Computed values

| crystal | space group | case | theory | remark | result |
|---|---|---|---|---|---|
| rhombohedral LaCuO3 | - | Cd_Cu defect, doped with 12.5% cadmium | r²SCAN | - | lattice constant a 5.550 Å; lattice constant c 13.28 Å; mean distance from the doped site to its 6 nearest neighbours 2.151 Å; change in volume per atom 3.077 % |
| In3Al4P6As | Cm | V_P (q = 0) defect (site 1 of 6), 42-atom host supercell, chemical potentials taken from the elemental phases | HSE | doubtful: it includes the strain energy of another functional's geometry | formation energy 3.85 eV |
| Ra3Mg2Sb4 | C2/m | Bi_Sb defect (3-fold site), on 1 of 16 sublattice sites | r²SCAN | - | theoretical gap between filled and empty levels 0.000 eV |
| Ta8Nb | I4/mmm | (110)-oriented surface, thickness t = 13.9 Å | r²SCAN | - | mean distance to the nearest neighbour 2.803 Å; distance between the film's outermost nuclei 11.51 Å; shortest distance between two atoms 2.758 Å |
| L12 MnNi3 | - | (311)-oriented surface, thickness t = 6.3 Å | GGA-PBEsol | - | work function 4.56 eV |
| Y6PdIn2 | P-62m | Lu_Y defect (14-fold site), on 1 of 18 sublattice sites | MS-PBEl | - | density of states within about 0.4 eV of the Fermi level 1.334 states/eV per atom |
| Hf2TiCrN4 | I-4m2 | (100) surface, 6.6 Å film | WC | - | work function 2.69 eV |
| TaNb3Ti2C6 | C2/m | - | r²SCAN | - | theoretical band gap 0.00 eV |
| BaPdGa | - | (110) film, thickness t ≈ 10 Å (ordered-cell indices), La substitution at the outermost Ba sites | HISS | - | density of states within about 0.2 eV of the Fermi level 0.524 states/eV per atom |
| PNF2 | Cmc21 | - | SOGGA | - | theoretical widest gap near the Fermi level 5.851 eV; theoretical gap between filled and empty levels 5.851 eV |
| Sn5Ge5Si2 | Pm | Al_Ge defect (next to 2 Ge and 2 Sn), on 1 of 10 sublattice sites | r²SCAN+SOC | doubtful: it includes the strain energy of another functional's geometry | substitution energy 0.10 eV |
| Fe2Pd8Ag | C2/m | (100) surface, 13.2 Å film | HSE | doubtful: it includes the strain energy of another functional's geometry | surface energy 1.69 J/m² |